Computed values

r2SCAN, with independent particles gives Pd7Ga2O10 [P2/m] (gap: HSE06, wavelength: 227, period: 118, width: 35, height: 176) a film n at 227 nm of 2.33 and an imaginary part of the film's refractive index at 227 nm of 1.17.